Computed values

* Ba2NbSnO6 in Fm-3m: DFT-HSE06 calculated band gap E_g 0.0 eV